Y(OH)2I (P21/m) by r2SCAN+rVV10 -> modulus of rigidity 24.9 GPa, elastic modulus (E) 62.1 GPa, Poisson coefficient 0.24, density ρ 4.86 g/cc, bulk modulus 32.8 GPa, universal anisotropy 2.1
C21H13N3O2 (P-1) by r2SCAN+rVV10 -> splitting of the top two valence bands 0.02 eV
Na3Y3HfSe8 (R-3m, #166) by r2SCAN+rVV10 -> nearest-neighbour bond length d(Hf–Se) 2.71 angstrom, nearest-neighbour bond length d(Y–Se) 2.84 angstrom, nearest-neighbour bond length d(Na–Se) 2.97 angstrom
K2H4TeO6 (C2/c, #15) by r2SCAN+SOC -> valence-band spin-splitting energy 0.00 meV, valence-band spin-splitting constant 0.00 eV Å, SOC-induced conduction-band spin splitting 0.00 meV, conduction-band spin-splitting coefficient α 0.00 eV Å